Computed values

| compound | symmetry | case | method | remark | computed band gap [eV] |
|---|---|---|---|---|---|
| Mg2SSe | Fmmm | - | rSCAN | - | 2.69 |
| monoclinic Mo3SSe5 | Cm | under biaxial strain of +1.5% in the (001) plane | r²SCAN+D3(BJ) | - | 1.04 |
| hexagonal BeRbAs | P63/mmc | lattice parameters set to RbBeP values | mBEEF | - | 1.06 |
| orthorhombic SbAl7As8 | Pmm2 | - | PBEsol+D3(BJ) | - | 0.00 |
| rhombohedral ZnCd4S5 | R3m | - | GW (G0W0 from r²SCAN) | - | 2.24 |
| BaCu4As2 | R-3m | +0.8% biaxial strain in the (0001) plane | HSE06 | - | 0.00 |
| orthorhombic SnFeAgSe4 | Imma | - | HSE06 | doubtful | 0.34 |
| tetragonal Pb2Pd2Y | I4/mmm | - | HSE06 | - | 0.00 |